Within r2SCAN, an In atom (bonded to 5 O; 3.87 Å from the defect) at an O vacancy (charge 0; the missing O was bonded to 2 In and 1 Ga; nearest metals In at 1.5 Å, In at 2.0 Å, Ga at 2.9 Å, Ga at 3.2 Å and In at 3.2 Å) in low-density amorphous InGaZnO4 (5.53 g/cm³) (remark: not checked against measurements; a learned potential made the glass; with the core hole its sign may differ) is found to have an initial-state chemical shift of the In 1s binding energy from its mean in the defect-free film of 0.04 eV and a ΔEB(In 1s, initial state) with respect to the same site in the defect-free cell of 0.05 eV.